HfZr2Rh2PdAl3 (Amm2, #38) was studied in r2SCAN, where its Bader partial charge averaged over Hf sites equals 1.62 e, its Bader partial charge averaged over Zr sites equals 1.59 e, its Bader partial charge averaged over Rh sites equals -2.56 e, its Bader partial charge averaged over Pd sites equals -3.01 e and its Bader partial charge averaged over Al sites equals 1.11 e.
Within r2SCAN, RbZn4P3 (rubidium zinc phosphide) (P4/mmm, #123) is found to have a r2SCAN band gap without spin-orbit coupling of 0.48 eV.
Within r2SCAN, ScZrCoRh intermetallic (F-43m, #216) (remark: metallic, and in good metals electrons carry most of the heat) is found to have a Pugh's ratio B/G of 2.12, a compressional wave velocity of 5.58 km s⁻¹, a transverse wave speed c_T of 3.01 km s⁻¹, a v_m of 3.35 km s⁻¹, a T_D of 390 K and a minimum phonon thermal conductivity of 0.99 W m-1 K-1.
Rb3NpO4(OH)2·H2O (P21/c) was studied in r2SCAN, where its total magnetic moment per atom equals 0.0 μ_B/atom.
Ti2PdPtCu2Ga2 (P-4m2, #115) was studied in r2SCAN, where its volume per atom equals 14 Å3/atom.
CsBaPaO4 (cesium barium protactinium oxide) (I4mm, #107) was studied in r2SCAN shifted to the HSE06 gap, where its ordinary refractive index at 589 nm equals 1.89 and its index of refraction along c at a wavelength of 589 nm equals 1.97.
Cs3Au2Br7 (cesium gold bromide) (I4/mmm, #139) was studied in r2SCAN+rVV10, where its bare Drude plasma energy equals 2.73 eV, its lowest bare plasma energy over all polarisations equals 0.18 eV, its lowest plasmon frequency equals 1.68 eV, its transparency bandwidth above the plasmon resonance equals 0.76 eV, its percentage of solar radiation absorbed by an opaque slab equals 62 % and its daylight transmission at 10 nm thickness equals 88 %.
Y3PdAg intermetallic (P-1, #2) was studied in r2SCAN, where its Bader partial charge averaged over Y sites equals 1.35 e, its Bader partial charge averaged over Pd sites equals -2.26 e and its Bader partial charge averaged over Ag sites equals -1.80 e.